Calculated properties

V2TiWO8 (P2/m, No. 10), -1.5% uniaxial strain along [001] by PBE => total magnetic moment per atom 0.3 μB per atom
In3P2As (P3m1, No. 156), P3m1 order with 33% unlike pairs by LDA => formation energy from the elements -0.2 eV/atom
SnHgN2 (R3m, No. 160), -1.2% uniaxial strain along [11-20] by PBEsol => ⟨ε⊥⟩ 0.466 %
GaInPAs (P3m1, No. 156) by PBE+D3 => average volume per atom 25 Å³/atom
Si3CGe2 (Cm, No. 8), -1% biaxial strain in the (010) plane by PET-OMat-S (machine-learned potential) => E_strain 2.285 meV/atom, ⟨σ∥⟩ (tension positive) -2.100 GPa
Al4Ti8CN3 (P-3m1, No. 164), +1.5% biaxial strain in the (10-10) plane by PBE => DOS near EF (about ±0.4 eV) 0.465 states/eV per atom, E_strain 6.095 meV/atom, ⟨σ∥⟩ (tension positive) 4.801 GPa
NdKTe2 (R-3m, No. 166) by r2SCAN => total magnetic moment per atom 0.7 μB per atom
14H-SiC (P3m1) by r2SCAN => formation energy from the elements -0.4 eV/atom [measured: SiC (β, cubic, F-43m): formation enthalpy -65.3 kJ/mol (298 K)]
GaInNAs (P3m1, No. 156), +3% uniaxial strain along [0001] by r2SCAN+rVV10 => calculated Eg 0.0 eV
TiHfN (Pmn2_1, No. 31) by PBE => average volume per atom 14 Å³/atom
CeLaH6 (R-3m, No. 166), -3.6% biaxial strain in the (11-20) plane by PBEsol (remark: doubtful) => DOS near EF (about ±0.2 eV) 0.888 states/eV per atom
InAl (P4/mmm, No. 123), +4.5% uniaxial strain along [001] by PBE => cell length a 3.159 angstrom, length of lattice vector c 4.488 angstrom, theoretical density 5.256 g/cc, mean NN distance 3.159 angstrom, shortest Al–neighbor distance in the first coordination shell 3.159 angstrom, longest Al bond length in the first coordination shell 3.167 angstrom
AgFeSi2 (Pmn2_1, No. 31), at 6 GPa by PBE => DOS near EF (about ±0.2 eV) 0.220 states/eV per atom, spin polarisation in the vicinity of the Fermi level 63.75 %, largest local spin magnetic moment μ_spin 1.042 μB
InGaZnO4 (R3m), +1.5% biaxial strain in the (0001) plane by PBE+D3(BJ) => average volume per atom 12 Å³/atom
LaYAl2O6 (I-42m), -0.8% uniaxial strain along [100] by SevenNet-0 (machine-learned potential) => average volume per atom 11 Å³/atom
GeSnO4 (Cmmm, No. 65), +3% uniaxial strain along [010] by LDA => E_strain 11.26 meV/atom, σ (uniaxial, tension positive) 11.17 GPa